First-principles data

rhombohedral TlRhSe₂ (space group R3̄m, rhombohedral)
functional: TASK
computed band gap E_g: 0.00 eV

trigonal CrTaNbN₃ (space group P3m1, trigonal)
functional: HSE06
computed band gap E_g: 0.00 eV

monoclinic Te (space group P2₁, monoclinic)
functional: r2SCAN+D3(BJ)
computed band gap E_g: 0.50 eV
experiment: Te (P3121): band gap = 0.32 eV (298 K)

trigonal Mg₆SSeTe₄ (space group P3m1, trigonal)
functional: HSE06
computed band gap E_g: 2.66 eV

orthorhombic CoAsO₄ (space group Pnc2, orthorhombic)
functional: HSE06
computed band gap E_g: 3.31 eV

tetragonal TiAu₄ (space group I4/m, tetragonal), [110] axis strained uniaxially by -1.5%
functional: HSE12
computed band gap E_g: 0.00 eV

Na2OsCl6 (space group R-3), -1.5% biaxial strain in the (0001) plane
functional: PBEsol
remark: doubtful
computed band gap E_g: 0.00 eV

rhombohedral ordered Cd₀.₇₅Zn₀.₂₅S (space group R3̄m, rhombohedral), P = 12 GPa
functional: B1WC
computed band gap E_g: 1.03 eV

trigonal ordered In₀.₅Ga₀.₅P₀.₂₅Sb₀.₇₅ (space group P3m1, trigonal)
functional: HSE12s
computed band gap E_g: 0.00 eV

trigonal Ga₆P₂AsSb₃ (space group P3m1, trigonal), +2% biaxial strain parallel to (0001)
functional: HSE06
computed band gap E_g: 0.21 eV

orthorhombic SnPb₂TeO₄Br₂ (space group Amm2, orthorhombic), +1.2% biaxial strain parallel to (100)
functional: r2SCAN+SOC
computed band gap E_g: 1.60 eV

hexagonal Hf₃NbSe₈ (space group P6̄m2, hexagonal)
functional: M06-SX
computed band gap E_g: 0.00 eV

tetragonal SrPbZn₂Cl₈ (space group I4̄, tetragonal)
functional: GLLB-SC
computed band gap E_g: 6.72 eV

monoclinic Ta₃W₆Mo₂ (space group C2/m, monoclinic)
functional: PBEsol
computed band gap E_g: 0.00 eV

rhombohedral MgTiN₂ (space group R3̄m, rhombohedral)
functional: LDA (VWN)
computed band gap E_g: 0.26 eV

PbFI, 2D form
functional: GW (G₀W₀@r2SCAN)
computed band gap E_g: 4.04 eV

Ru4Cu3Ag2 (space group Imm2), at 4 GPa
functional: PBEsol
computed band gap E_g: 0.00 eV

Ca2MgHg4Ga3 (space group P-4m2)
functional: rMS-RPBEl
computed band gap E_g: 0.00 eV

LaTa3O9 (space group Pnma)
functional: LDA
computed band gap E_g: 2.72 eV
experiment: LaTa3O9 (perovskite): band gap = 3.87 eV

orthorhombic Ni₃Cu₃Ga₂ (space group Pmmm, orthorhombic), +3% equibiaxial strain in (010), other strain components zero
functional: HSE06
computed band gap E_g: 0.00 eV

cubic Cr₇Ge (space group Pm3̄, cubic)
functional: MS-PBEl
computed band gap E_g: 0.00 eV

triclinic C₁₀H₆Br₂N₂O₄ (space group P1̄, triclinic), P = 1 GPa
functional: vdW-DF2
computed band gap E_g: 1.30 eV

trigonal ordered Sr₀.₅Ca₀.₅CuAs (space group P3̄m1, trigonal), [0001] axis strained uniaxially by -1.5%
functional: r2SCAN
computed band gap E_g: 0.22 eV

rhombohedral Na₂Li₂CaBi₂ (space group R3̄m, rhombohedral)
functional: HSE06
computed band gap E_g: 0.89 eV

rhombohedral ordered Mg₀.₂₅Cd₀.₇₅S₀.₅Se₀.₅ (space group R3m, rhombohedral), +3% biaxial strain parallel to (0001)
functional: HSE06
computed band gap E_g: 1.12 eV

orthorhombic WAs (space group Cmcm, orthorhombic), +3% biaxial strain parallel to (001)
functional: PBEsol
computed band gap E_g: 0.00 eV

tetragonal HfTaNb₂Ni₄Si₈ (space group I4mm, tetragonal), AFM, alternating (110) planes
functional: HSEsol
computed band gap E_g: 0.00 eV

Hf2CoAl3 (space group P63/mmc)
functional: HSE06
computed band gap E_g: 0.00 eV

CoAu2NiIn (space group P3m1)
functional: PBEsol+DMFT
computed band gap E_g: 0.00 eV

orthorhombic ScFeC₂ (space group Amm2, orthorhombic), +1.6% biaxial strain parallel to (001)
functional: HSE06
computed band gap E_g: 0.00 eV

orthorhombic ordered Sn₀.₂₅Ge₀.₁₂₅Si₀.₆₂₅ (space group Amm2, orthorhombic)
functional: PBEsol
computed band gap E_g: 0.17 eV

α-quartz SiO2 (space group P3221), +3% shear strain between [0001] and [11-20]
functional: HSE06
computed band gap E_g: 7.62 eV
experiment: unstrained SiO2 (quartz, P3121): band gap = 9.0 eV (approximate)